| Formula | Symmetry | Case | Functional | Average transverse strain [%] |
|---|---|---|---|---|
| MgNi2Al | P4/mmm | +0.75% uniaxial strain along [110] | r2SCAN meta-GGA | -0.235 |
| HfCuSn | P6$_{3}$mc | +1% uniaxial strain along [1-100] | r2SCAN meta-GGA | -0.311 |
| Co$_{5}$Al$_{4}$Ge | P4/mmm | -0.5% uniaxial strain along [001] | r2SCAN meta-GGA | 0.170 |
| InAlN2 | P3m1 | +1.5% uniaxial strain along [0001] | r2SCAN meta-GGA | -0.384 |
| KHBr$_{2}$ | R$\bar{3}$m | -1.2% uniaxial strain along [1-100] | HSE06 hybrid DFT | 0.425 |
| MgGeN$_{2}$ | R$\bar{3}$m | -0.5% uniaxial strain along [11-20] | DFT (PBEsol) | 0.095 |
| Al$_{3}$PSb$_{2}$ | P3m1 | -0.8% uniaxial strain along [0001] | r2SCAN meta-GGA | 0.172 |
| InAu2Sb | R-3m | +0.8% uniaxial strain along [1-100] | r2SCAN meta-GGA | -0.373 |
| 2H-WS$_{2}$ | - | +1% uniaxial strain along [1-100] | r2SCAN+D3(BJ) | -0.175 |
| MgZn$_{2}$SeTe$_{2}$ | P3m1 | +3.6% uniaxial strain along [0001] | r2SCAN meta-GGA | -0.871 |
| Ruddlesden-Popper Ba2SnO4 | I4/mmm | -1% uniaxial strain along [001] | HSE06 hybrid DFT | 0.294 |
| Ti3C2N | P-3m1 | +1.6% uniaxial strain along [1-100] | r2SCAN meta-GGA | -0.295 |